In2Si2O7 [C2/m], Ga substituting for Si, 1 in 8
functional: DD-RSH-CAM
calculated energy gap between occupied and unoccupied states: 3.764 eV
total spin moment per cell: 1 μB
maximum site-projected spin moment: 0.536 μB

orthorhombic ZnCa2O3 [Cmc2_1, no. 36], substitutional P on the O site (4-fold site), 1 of 24 replaced
functional: DFT-HSE06
calculated energy gap between occupied and unoccupied states: 1.332 eV
total spin moment per cell: 1 μB
maximum site-projected spin moment: 0.316 μB

LiNbO3-type TaLiO3, substitutional Ba on the Ta site, 1 of 8 replaced
functional: DD-RSH-CAM
calculated energy gap between occupied and unoccupied states: 4.021 eV
total spin moment per cell: 3 μB
maximum site-projected spin moment: 0.685 μB

tetragonal CdAs2 [I4_122, no. 98], substitutional Zn on the As site, 1 of 16 replaced
functional: DFT (LDA)
calculated energy gap between occupied and unoccupied states: 0.000 eV
calculated largest eigenvalue gap in the neighborhood of the Fermi level: 0.217 eV
observed: undoped CdAs2 (tetragonal, I4122): band gap = 1.0 eV